DFT results

r2SCAN run on Ni2AuIn [Fm-3m] finished: 5p-projected electron count per In site in the occupied bands = 2.5, barycentre of the filled part of the In 5p band referenced to the Fermi energy = -3.95 eV
r2SCAN run on K2PuPd3H12 [R-3m] finished: 4d-projected electron count per Pd site in the occupied bands = 9.1, barycentre of the filled part of the Pd 4d band referenced to the Fermi energy = -4.17 eV, 1s-projected electron count per H site in the occupied bands = 1.2, barycentre of the filled part of the H 1s band referenced to the Fermi energy = -5.05 eV
r²SCAN+rVV10 run on Sr3SiH2 [Cmcm] finished: 3p-projected electron count per Si site in the occupied bands = 4.3, centroid of the occupied Si 3p PDOS (E_VBM = 0) = -0.58 eV, 1s-projected electron count per H site in the occupied bands = 1.6, centroid of the occupied H 1s PDOS (E_VBM = 0) = -3.50 eV
r2SCAN run on Mn2NbAl [Fm-3m] finished: 3d-projected electron count per Mn site in the occupied bands = 5.7, barycentre of the filled part of the Mn 3d band referenced to the Fermi energy = -2.62 eV, 4d-projected electron count per Nb site in the occupied bands = 4.5, barycentre of the filled part of the Nb 4d band referenced to the Fermi energy = -2.35 eV, 3p-projected electron count per Al site in the occupied bands = 2.7, barycentre of the filled part of the Al 3p band referenced to the Fermi energy = -3.02 eV
r2SCAN run on CrPt9Sb2 [P4/mmm] finished: 5p-projected electron count per Sb site in the occupied bands = 3.0, barycentre of the filled part of the Sb 5p band referenced to the Fermi energy = -5.99 eV
r2SCAN run on La8Ag2C [C2/m] finished: 5d-projected electron count per La site in the occupied bands = 2.2, barycentre of the filled part of the La 5d band referenced to the Fermi energy = -1.09 eV, 4f-projected electron count per La site in the occupied bands = 0.1, barycentre of the filled part of the La 4f band referenced to the Fermi energy = -0.95 eV, 4d-projected electron count per Ag site in the occupied bands = 9.7, barycentre of the filled part of the Ag 4d band referenced to the Fermi energy = -5.15 eV
r2SCAN run on Mg3BeAl8O16 [P6_3mc] finished: 3p-projected electron count per Al site in the occupied bands = 0.7, centroid of the occupied Al 3p PDOS (E_VBM = 0) = -3.40 eV, 2p-projected electron count per O site in the occupied bands = 5.2, centroid of the occupied O 2p PDOS (E_VBM = 0) = -2.26 eV
r2SCAN run on Cu2CdGeTe2S2 [C2] finished: 4p-projected electron count per Ge site in the occupied bands = 2.3, 5s-projected electron count per Te site in the occupied bands = 1.8, centroid of the occupied Te 5s PDOS (E_VBM = 0) = -11.62 eV, 5p-projected electron count per Te site in the occupied bands = 4.6, centroid of the occupied Te 5p PDOS (E_VBM = 0) = -3.09 eV, 3p-projected electron count per S site in the occupied bands = 4.8
r²SCAN+rVV10 run on Tl2TcBr4Cl2 [C2/m] finished: 6s-projected electron count per Tl site in the occupied bands = 2.0, centroid of the occupied Tl 6s PDOS (E_VBM = 0) = -3.34 eV, 6p-projected electron count per Tl site in the occupied bands = 0.8, 4d-projected electron count per Tc site in the occupied bands = 5.2, centroid of the occupied Tc 4d PDOS (E_VBM = 0) = -2.77 eV, 4p-projected electron count per Br site in the occupied bands = 5.3
r2SCAN run on scandium(III) selenide (Sc2Se3) [P-31c] finished: 3d-projected electron count per Sc site in the occupied bands = 1.6, 4p-projected electron count per Se site in the occupied bands = 4.7, centroid of the occupied Se 4p PDOS (E_VBM = 0) = -2.30 eV
r²SCAN+rVV10 run on Cs2PtCl4F2 [I4/mmm] finished: 5p-projected electron count per Cs site in the occupied bands = 6.0, centroid of the occupied Cs 5p PDOS (E_VBM = 0) = -6.04 eV, 5d-projected electron count per Pt site in the occupied bands = 7.8, centroid of the occupied Pt 5d PDOS (E_VBM = 0) = -3.23 eV, 3p-projected electron count per Cl site in the occupied bands = 5.4, centroid of the occupied Cl 3p PDOS (E_VBM = 0) = -1.78 eV
r2SCAN run on Mn3Co4As [I4/mmm] finished: 4p-projected electron count per As site in the occupied bands = 3.8, barycentre of the filled part of the As 4p band referenced to the Fermi energy = -5.47 eV
r²SCAN+rVV10 run on C20H20Cl14Hg3N4 [P-1] finished: 2p-projected electron count per C site in the occupied bands = 2.7, centroid of the occupied C 2p PDOS (E_VBM = 0) = -5.35 eV, 3p-projected electron count per Cl site in the occupied bands = 5.5, centroid of the occupied Cl 3p PDOS (E_VBM = 0) = -1.57 eV
r2SCAN run on Hf2Fe [I4/mcm] finished: 5d-projected electron count per Hf site in the occupied bands = 3.1, barycentre of the filled part of the Hf 5d band referenced to the Fermi energy = -1.77 eV, 3d-projected electron count per Fe site in the occupied bands = 6.9, barycentre of the filled part of the Fe 3d band referenced to the Fermi energy = -1.65 eV
r2SCAN run on CaBi2F8 [C2/m] finished: 6s-projected electron count per Bi site in the occupied bands = 1.9, centroid of the occupied Bi 6s PDOS (E_VBM = 0) = -7.06 eV, 6p-projected electron count per Bi site in the occupied bands = 0.9, centroid of the occupied Bi 6p PDOS (E_VBM = 0) = -4.11 eV, 2p-projected electron count per F site in the occupied bands = 5.7, centroid of the occupied F 2p PDOS (E_VBM = 0) = -2.71 eV
r2SCAN run on WMoRh4 [C2/m] finished: 5d-projected electron count per W site in the occupied bands = 4.7, barycentre of the filled part of the W 5d band referenced to the Fermi energy = -3.05 eV, 4d-projected electron count per Mo site in the occupied bands = 5.1, barycentre of the filled part of the Mo 4d band referenced to the Fermi energy = -2.87 eV, 4d-projected electron count per Rh site in the occupied bands = 8.2, barycentre of the filled part of the Rh 4d band referenced to the Fermi energy = -2.98 eV